First-principles data

crystal & space group & system & functional & remark & E$_{surf}$ [J/m2] & measured \\
\hline
tetragonal ScAlN$_{2}$ & P4/nmm & (110) facet, 10.8-Å-thick slab & HSE06 & - & 1.02 & - \\
TaAu & P4/mmm & (101) surface, 11.8 Å film & r2SCAN+D3(BJ) & - & 2.30 & - \\
cubic Sc$_{6}$Ga$_{2}$N & Fm$\bar{3}$m & (111) facet, 20.1-Å-thick slab & HSE06 & doubtful: it includes the strain energy of another functional's geometry & 1.27 & - \\
orthorhombic CuZn$_{3}$Ga & Cmcm & (100) facet, 4.3-Å-thick slab & r2SCAN+D3(BJ)-ATM & doubtful: it includes the strain energy of another functional's geometry & 1.10 & - \\
Mo & Pm-3n & (001) surface, 8.1 Å film & PET-MAD-S 1.6 (machine-learned potential) & - & 2.94 & Mo (bcc, Im-3m): mean surface energy = 2.2 J/m² \\
rhombohedral Cu$_{4}$Al$_{3}$ & R3m & (11$\bar{2}$0) facet, 5.4-Å-thick slab & EAM (force field) & - & 1.32 & - \\
rhombohedral GeSi$_{8}$C & R3m & (11$\bar{2}$0) facet, 3.7-Å-thick slab & PET-MAD-S 1.6 (machine-learned potential) & - & 0.95 & - \\
Au6AgIn3 & P21/m & (010) surface, 4.6 Å film & rev-vdW-DF2 & doubtful: it includes the strain energy of another functional's geometry & 0.80 & - \\
tetragonal MgMn$_{2}$Rh$_{3}$ & P4/mmm & (110) facet, 8.5-Å-thick slab & MACE-MPA-0 (machine-learned potential) & - & 1.69 & - \\
Ga5N2P3 & Imm2 & (100) surface, 7.1 Å film & MACE-MPA-0 (machine-learned potential) & - & 0.59 & - \\
orthorhombic CuSbS & Pnma & (010) facet, 7.9-Å-thick slab & r2SCAN+D3(BJ) & - & 0.57 & - \\
Ag4Cu & P4/nmm & (001) surface, 19.1 Å film & EAM (force field) & - & 0.97 & - \\